At the r2SCAN level, a Gd6WO12(0001) slab in R-3, no. 148 shows an IP of 5.83 eV.
According to r2SCAN, a NaCoPtO4(001) slab in P4122, no. 91 (without spin polarization) has an IP of 5.07 eV.
According to r2SCAN, a LiAuGe2Cl6(10-11) slab in R-3, no. 148 has an IP of 7.02 eV.
At the r2SCAN level, an YTiTaO6(131) slab in P21/c, no. 14 shows an IP of 6.86 eV.
According to r2SCAN+rVV10, a Sn6As7P(100) slab in C2, no. 5 has an IP of 5.14 eV.
At the r2SCAN level, the (10-1) surface of BaSiO3 in C2/c shows an IP of 6.01 eV.
At the r2SCAN+rVV10 level, a HgIn2Te4(001) slab in P-42m, no. 111 shows an IP of 5.04 eV.
At the r2SCAN+rVV10 level, a CsCu2Br3(010) slab in Cmcm, no. 63 shows an IP of 4.52 eV.
According to r2SCAN, a Ca3V2O8(20-1) slab in C2/m, no. 12 has an IP of 5.51 eV.
According to r2SCAN, a Mg3N2(100) slab in Pbcn, no. 60 has an IP of 4.41 eV.
According to r2SCAN, a Ga4SiS4(110) slab in I-4, no. 82 has an IP of 6.19 eV.
At the r2SCAN level, the (100) surface of rock-salt CaO in Fm-3m shows an IP of 4.25 eV.
At the r2SCAN level, the (100) surface plane of K2Hf3O6(O2) in P21/m, no. 11 shows an IP of 3.20 eV.
According to r2SCAN, the (11-1) surface of HfTiO4 in P2/c has an IP of 7.41 eV.
At the r2SCAN level, an ilmenite-type ZnTiO3(0001) slab in R-3, no. 148 shows an IP of 6.59 eV.
According to r2SCAN+rVV10, a BPH4(010) slab in Pmn21, no. 31 has an IP of 7.32 eV.
At the r2SCAN level, the (001) surface of CuAl3Sb2Te2 in P-4m2 shows an IP of 5.46 eV.
According to r2SCAN+rVV10, a RbAu(100) slab in Fm-3m, no. 225 has an IP of 4.98 eV.
At the r2SCAN level, a BeGa2O4(0001) slab in R-3, no. 148 shows an IP of 6.81 eV.
According to r2SCAN, a LiTl2CrF6(10-11) slab in P-3m1, no. 164 has an IP of 5.48 eV.
At the r2SCAN level, a Te2Se(100) slab in C2, no. 5 shows an IP of 4.97 eV.
According to r2SCAN+rVV10, the (10-14) surface of Li4BaSe3 in R-3m has an IP of 4.69 eV.
At the r2SCAN level, a BeGaBO4(10-11) slab in R-3, no. 148 shows an IP of 7.08 eV.
According to r2SCAN+rVV10, a ScSb3O6(001) slab in P21, no. 4 has an IP of 6.18 eV.
At the r2SCAN level, a Ru2Te3Se(001) slab in P21, no. 4 shows an IP of 5.10 eV.
At the r2SCAN level, a Rb2Zn2As2Br(112) slab in I4/mmm, no. 139 shows an IP of 3.63 eV.
According to r2SCAN, an InN(11-20) slab in R3m, no. 160 has an IP of 5.38 eV.
At the r2SCAN+rVV10 level, a Na2SbBr5(001) slab in C2, no. 5 shows an IP of 6.38 eV.
At the r2SCAN level, a Ge13Se3(001) slab in Pmma, no. 51 shows an IP of 4.58 eV.
At the r2SCAN level, a HgGa2GeP4(110) slab in Pmn21, no. 31 shows an IP of 5.36 eV.
According to r2SCAN, an Y7ZrW4N16(02-1) slab in P-1, no. 2 has an IP of 2.70 eV.
According to r2SCAN, a MgGa2SiP4(102) slab in I-42m, no. 121 has an IP of 5.63 eV.